DFT results

AsOF (Pna2_1) | HSE06+D3 | c: 4.451 angstrom
Na2Ge3P3 (P-1), Sn substituting for P (site 3 of 3), 1 in 18 | r2SCAN meta-GGA | c: 11.41 angstrom | relative change in volume per atom: 1.014 %
Hf5Te4 (I4/m), Hf-site Pt (12-fold site), Pt doping level: 10% | r2SCAN meta-GGA | c: 3.742 angstrom | average bond length at the dopant site (12 nearest neighbors): 3.063 angstrom | relative change in volume per atom: -0.823 %
MgSn2 (P-62m) | DFT (PBEsol) (remark: doubtful) | c: 5.188 angstrom
CaSb2O4 (C2/m) | DFT (PBEsol) (remark: doubtful) | c: 6.394 angstrom
famatinite-type Cu3SbSe4, Cu-site Te (site 2 of 2), 1/12 substitution | r2SCAN meta-GGA | c: 11.62 angstrom | average bond length at the dopant site (4 nearest neighbors): 2.861 angstrom | relative change in volume per atom: 2.609 %
BiRhF6 (R-3), Rh-site Pt, 1/4 substitution | r2SCAN meta-GGA | c: 15.10 angstrom | average bond length at the dopant site (6 nearest neighbors): 2.062 angstrom | relative change in volume per atom: 0.860 %
NaHg2GaO4 (I-42m) | DFT (PBEsol) (remark: doubtful) | c: 8.885 angstrom
chalcopyrite CdGeP2 (I-42d), Si substituting for P, 25% Si | r2SCAN meta-GGA | c: 10.91 angstrom | average bond length at the dopant site (4 nearest neighbors): 2.481 angstrom | relative change in volume per atom: 1.585 %
PdBr2 (P42/mnm), Se substituting for Br, 25% Se | rev-vdW-DF2 | c: 3.734 angstrom | average bond length at the dopant site (3 nearest neighbors): 2.458 angstrom | relative change in volume per atom: -3.574 %
Hg7Se2Te5 (Cm), Sb substituting for Se (site 1 of 2), 1 in 6 | r2SCAN meta-GGA (remark: doubtful) | c: 26.27 angstrom
Ba2CuGa3Ge4 (C222) | r2SCAN meta-GGA | c: 10.18 angstrom